* 6H-BaFeO3 (P63/mmc), Co substituting for Fe (site 2 of 2), 1 in 6: HSE06 (remark: doubtful: it includes the strain energy of another functional's geometry) substitution energy E_sub 0.03 eV